CaTa4O11 (P6322) by DFT-r2SCAN → V<sub>zz</sub>(Ca) 0.21 ×10²¹ V/m², EFG asymmetry parameter η at the Ca site 0.00, absolute value of eQV_zz/h at the calcium nucleus 0.208 MHz, highest ν<sub>NQR</sub>(Ca) 0.045 MHz
Pd2CuZn (P4/mmm) by DFT-r2SCAN → reflectivity (450 nm) 53 %, reflectivity (550 nm) 59 %, reflectivity (633 nm) 63 %, reflectivity (650 nm) 63 %
cubic Au<sub>4</sub>BiSb<sub>3</sub> (Pm-3m) by DFT-HSE06 → bandgap calculated with spin–orbit coupling (SOC) 0.00 eV
monoclinic C<sub>3</sub>H<sub>13</sub>CaO<sub>11</sub>P (P2<sub>1</sub>) by r2SCAN+rVV10 → energy separation between the two highest valence bands 0.00 eV
tetragonal Li<sub>3</sub>TiPt<sub>4</sub> (I4/mmm) by DFT-r2SCAN → average Li Bader charge 0.85 e, average Ti Bader charge 1.66 e, average Pt Bader charge -1.05 e
LaMgAuGa2 (Imm2) by DFT-r2SCAN → lanthanum 5d occupation number per atom 2.2, mean energy of the filled lanthanum 5d states measured from the Fermi level -2.20 eV, lanthanum 4f occupation number per atom 0.2, mean energy of the filled lanthanum 4f states measured from the Fermi level -1.62 eV, gold 5d occupation number per atom 9.6, mean energy of the filled gold 5d states measured from the Fermi level -5.15 eV
tetragonal La<sub>2</sub>Pt<sub>2</sub>In (P4/mbm) by DFT-r2SCAN → maximum ρλ over the transport axes 17.4 ×10⁻¹⁶ Ω m²
orthorhombic Sc<sub>5</sub>Bi (Cmmm) by DFT-r2SCAN → density of electronic states at ε<sub>F</sub> 0.89 per eV per atom